monoclinic HfO2(010) between W(110) electrodes, model's only W atom bonded to ten W in the electrode in a stack by PBEsol on r2SCAN geometries (remark: atoms' shifts narrowly missed their lab check; one small model of the interface) => W 4f ΔBE (initial state, ref. mean line inside the electrode) -0.11 eV